First-principles data

Ce₆Mg₂₃P [Fm3̄m, No. 225] was studied in DFT-r2SCAN, where its real permittivity ε′ at 633 nm equals -8.1 and its imaginary part of the dielectric function at 633 nm equals 16.

Within r2SCAN+U, Fe₂(PO₄)Cl [C2/c, No. 15] is found to have a Curie-Weiss temperature θCW of -52 K. As measured, Fe2(PO4)Cl (phase not stated) has a Curie-Weiss temperature of -29 K (Curie-Weiss fit, 9-78 K, magnetic susceptibility).